First-principles data

| crystal | case | functional | remark | result |
|---|---|---|---|---|
| initially unpassivated copper (100) surface with iodine adsorbed to an areal density of 1.0 atoms/nm² | 1.01 nm² cell | r²SCAN+rVV10 | - | mean Bader charge (added I bonded to 4 Cu) -0.33 e; mean I-Cu bond length (added I bonded to 4 Cu) 2.711 Å |
| c-In₂O₃ | complex of a Sn atom occupying an In lattice site and a vacancy on the In sublattice (SnIn–VIn), charge -1, spin 1/2, on the In site with 6 O at a mean 2.18 Å and the In site with 6 O at a mean 2.19 Å, about C1 symmetry, nucleus: O with 3 In at 2.20 to 2.28 Å, with the most spin | PBEsol on HSE06 geometries | this charge is never the stable one | isotropic ¹⁷O hyperfine coupling a -24.8 MHz; axial ¹⁷O hyperfine coupling b (A∥ = a + 2b) -84.1 MHz; quadrupole coupling eQVzz/h of ¹⁷O -7.82 MHz; net spin on the atom (in its Voronoi cell) 0.584 electrons |